DFT results

C10H18N2O2 [P-1] was studied in r²SCAN+rVV10, where its shortest H–O distance equals 0.99 angstrom, its shortest C–H distance equals 1.09 angstrom, its shortest C–N distance equals 1.28 angstrom and its shortest C–C distance equals 1.49 angstrom.
MnAm2O2Se2 [P-4m2] was studied in DFT (r2SCAN), where its shortest Am–O distance equals 2.32 angstrom and its shortest Mn–Se distance equals 2.53 angstrom.
LaZn2In2 [I4/mmm] was studied in DFT (r2SCAN), where its shortest Zn–Zn distance equals 2.40 angstrom, its shortest Zn–In distance equals 2.77 angstrom and its shortest La–Zn distance equals 3.36 angstrom.
Na3Cr2VTe6 [C2/m] was studied in r²SCAN+rVV10, where its shortest Cr–Te distance equals 2.77 angstrom, its shortest V–Te distance equals 2.79 angstrom and its shortest Na–Te distance equals 3.16 angstrom.
Within DFT (r2SCAN), MoCr2C [Cmcm] is found to have a shortest Cr–C distance of 2.07 angstrom and a shortest Mo–C distance of 2.29 angstrom.
CsBe2F5 [C2] was studied in DFT (r2SCAN), where its shortest Be–F distance equals 1.49 angstrom and its shortest Cs–F distance equals 2.97 angstrom.
Within DFT (r2SCAN), ScTa4S8 [P63/mmc] is found to have a shortest Ta–S distance of 2.45 angstrom and a shortest Sc–S distance of 2.57 angstrom.
FeCo2Ni [P4/mmm] was studied in DFT (r2SCAN), where its shortest Co–Co distance equals 2.46 angstrom and its shortest Fe–Ni distance equals 2.46 angstrom.
Within DFT (r2SCAN), Ba2Ag5Au12 [R-3m] is found to have a shortest Ag–Ag distance of 2.74 angstrom, a shortest Ag–Au distance of 2.79 angstrom and a shortest Ba–Au distance of 3.42 angstrom.
NaCeMnWO6 [R3m] was studied in r²SCAN+U, where its shortest W–O distance equals 1.86 angstrom, its shortest Mn–O distance equals 2.04 angstrom, its shortest Ce–O distance equals 2.37 angstrom and its shortest Na–O distance equals 2.52 angstrom.
Within r²SCAN+U+rVV10, C7H13FeNO9 [P-1] is found to have a shortest H–O distance of 0.97 angstrom, a shortest H–C distance of 1.08 angstrom, a shortest C–O distance of 1.25 angstrom, a shortest N–C distance of 1.33 angstrom, a shortest C–C distance of 1.38 angstrom and a shortest Fe–O distance of 2.03 angstrom.
Within r²SCAN+rVV10, C12H10FN3O [P21] is found to have a shortest H–N distance of 1.03 angstrom, a shortest C–H distance of 1.08 angstrom, a shortest N–N distance of 1.28 angstrom, a shortest O–N distance of 1.28 angstrom, a shortest C–F distance of 1.35 angstrom and a shortest C–C distance of 1.38 angstrom.
Within r²SCAN+rVV10, Na2PbHfTe4 [P2/m] is found to have a shortest Hf–Te distance of 2.89 angstrom, a shortest Na–Te distance of 3.12 angstrom and a shortest Pb–Te distance of 3.16 angstrom.
Within DFT (r2SCAN), BaGd2ZnO5 [Pnma] is found to have a shortest Zn–O distance of 1.97 angstrom, a shortest Gd–O distance of 2.33 angstrom and a shortest Ba–O distance of 2.70 angstrom.
Ba2AlBiAs [P21/m] was studied in r²SCAN+rVV10, where its shortest Al–As distance equals 2.36 angstrom, its shortest Al–Bi distance equals 2.79 angstrom and its shortest Ba–As distance equals 3.13 angstrom.
HfNbCr [Imma] was studied in DFT (r2SCAN), where its shortest Cr–Cr distance equals 2.65 angstrom, its shortest Nb–Cr distance equals 2.66 angstrom and its shortest Hf–Cr distance equals 3.09 angstrom.
Fe5PdPt6 [Cmmm] was studied in DFT (r2SCAN), where its shortest Fe–Pt distance equals 2.62 angstrom, its shortest Fe–Fe distance equals 2.64 angstrom and its shortest Pd–Pt distance equals 2.71 angstrom.
CeRhH [Cmc21] was studied in DFT (r2SCAN), where its shortest Rh–H distance equals 1.68 angstrom and its shortest Ce–H distance equals 2.42 angstrom.
Within DFT (r2SCAN), Y4RhIr [C2/c] is found to have a shortest Y–Rh distance of 2.80 angstrom and a shortest Y–Ir distance of 2.81 angstrom.
Within r²SCAN+U, Rb2KPuBr6 [P21/c] is found to have a shortest Pu–Br distance of 2.87 angstrom, a shortest K–Br distance of 3.21 angstrom and a shortest Rb–Br distance of 3.45 angstrom.
Pd(NH3)2(NO2)2 [P-1] was studied in r²SCAN+rVV10, where its shortest N–H distance equals 1.02 angstrom, its shortest O–N distance equals 1.23 angstrom and its shortest Pd–N distance equals 2.01 angstrom.
BaSrNi4Sn2 [P-6m2] was studied in DFT (r2SCAN), where its shortest Ni–Sn distance equals 2.54 angstrom, its shortest Sr–Ni distance equals 2.95 angstrom and its shortest Ba–Ni distance equals 3.11 angstrom.
KTlCdBr6 [P312] was studied in r²SCAN+rVV10, where its shortest Tl–Br distance equals 2.76 angstrom, its shortest Cd–Br distance equals 2.77 angstrom and its shortest K–Br distance equals 3.22 angstrom.
KBeCmF6 [P21/m] was studied in DFT (r2SCAN), where its shortest Be–F distance equals 1.53 angstrom, its minimum Cm–F interatomic distance equals 2.34 angstrom and its shortest K–F distance equals 2.74 angstrom.
Within r²SCAN+rVV10, BaLa5Te6 [C2/m] is found to have a shortest La–Te distance of 3.20 angstrom and a shortest Ba–Te distance of 3.34 angstrom.
CuRuO4 [I41/a] was studied in r²SCAN+rVV10, where its shortest Ru–O distance equals 1.76 angstrom and its shortest Cu–O distance equals 1.96 angstrom.
IrSn [P6/mmm] was studied in DFT (r2SCAN), where its shortest Ir–Sn distance equals 2.71 angstrom.
NiCo3O8 [R-3m] was studied in r²SCAN+U+rVV10, where its shortest Co–O distance equals 1.86 angstrom and its shortest Ni–O distance equals 1.86 angstrom.
C9H5AsS2 [P21/c] was studied in r²SCAN+rVV10, where its shortest C–H distance equals 1.08 angstrom, its shortest C–C distance equals 1.35 angstrom, its shortest C–S distance equals 1.73 angstrom and its shortest C–As distance equals 1.86 angstrom.
Within DFT (r2SCAN), La3Cu3Sb4 [I-43d] is found to have a shortest Cu–Sb distance of 2.74 angstrom and a shortest La–Cu distance of 3.03 angstrom.
Tl3NdPm2Te6 [C2/m] was studied in r²SCAN+rVV10, where its shortest Pm–Te distance equals 3.16 angstrom, its shortest Nd–Te distance equals 3.17 angstrom and its shortest Tl–Te distance equals 3.43 angstrom.
ScMgPd2 [P4/mmm] was studied in DFT (r2SCAN), where its shortest Mg–Pd distance equals 2.79 angstrom and its shortest Sc–Pd distance equals 2.81 angstrom.